{"formula": "Al3B2P3As2", "sg": "R3m, No. 160", "case": "(0001) biaxial strain, ε = +1.5%", "xc": "DFT-r2SCAN", "calculated direct band gap [eV]": 0.786}
{"formula": "CsCaAs", "sg": "P4/nmm, No. 129", "xc": "N12-SX", "calculated direct band gap [eV]": 2.364}
{"formula": "Sr2AgAuO4", "sg": "C2/m, No. 12", "case": "(100) biaxial strain, ε = -0.5%", "xc": "DFT-PBEsol", "calculated direct band gap [eV]": 0.854}
{"formula": "CsScSe2", "sg": "R-3m, No. 166", "xc": "GW (G0W0@r2SCAN)", "calculated direct band gap [eV]": 3.464}
{"formula": "SbP3O4F4", "sg": "P1", "xc": "rVV10", "calculated direct band gap [eV]": 3.476}
{"formula": "Zn2SnSe4", "sg": "I-4, No. 82", "xc": "DFT-PBEsol", "calculated direct band gap [eV]": 0.737}
{"formula": "MgTiRhIn", "sg": "F-43m, No. 216", "case": "lattice fixed to that of MgTiRhAl", "xc": "DFT-HSE06", "calculated direct band gap [eV]": 1.857}
{"formula": "ordered Mg0.5Cd0.5SiP2", "sg": "I-4, No. 82", "xc": "HISS", "calculated direct band gap [eV]": 2.389}